| Crystal | System | Functional | Remark | Initial-state O 1s core-level shift (CLS) from the mean O binding energy in the defect-free film [eV] | O 1s binding energy shift without final-state effects, relative to the same atom in the absence of the defect [eV] |
|---|---|---|---|---|---|
| melt-quenched amorphous InGaZnO$_4$ (quench rate 3 K/ps) | O atom (bonded to 2 In, 1 Ga and 1 Zn; 3.57 Å from the defect) at an O vacancy holding two H (charge +2; as one H on metal and a hydroxyl; the missing O was bonded to 1 In, 1 Ga and 1 Zn; nearest metals In at 2.0 Å, Ga at 2.0 Å, Zn at 2.5 Å, Zn at 2.9 Å and Ga at 2.9 Å) | r2SCAN meta-GGA | not checked against measurements; a learned potential made the glass; without the cell's charged background, about 0.2 eV higher per unit of positive charge; with the core hole its sign may differ | 0.09 | -0.10 |